Calculated properties

crystal	space group	method	result
Ba₂Mg₄Sn₃Ge	P4̄m2	r²SCAN	dNN(Mg–Sn) 2.83 Å; dNN(Mg–Ge) 2.86 Å; dNN(Ba–Mg) 3.70 Å
KCaBeBr5	C2/c	r²SCAN+rVV10	dNN(Be–Br) 2.19 Å; dNN(Ca–Br) 2.74 Å; dNN(K–Br) 3.12 Å
C11H16ClNO3	P-1	r²SCAN+rVV10	dNN(H–Cl) 2.09 Å
Li₂YNpF₈	I4̄	r²SCAN	dNN(Li–F) 1.89 Å; dNN(Y–F) 2.25 Å; dNN(Np–F) 2.37 Å
SrAsSe₃	P2₁/c	r²SCAN+rVV10	dNN(As–Se) 2.30 Å; dNN(Sr–Se) 3.18 Å
Cs2PdI2Cl4	I4/mmm	r²SCAN+rVV10	dNN(Pd–Cl) 2.32 Å; shortest I–I bond length 2.84 Å; dNN(Cs–Cl) 3.65 Å
MgCo5(P2O7)4	P-1	r²SCAN+U	dNN(P–O) 1.46 Å; dNN(Co–O) 1.82 Å; dNN(Mg–O) 1.95 Å
ErNiGe	Pnma	r²SCAN	dNN(Ni–Ge) 2.42 Å; dNN(Er–Ni) 2.87 Å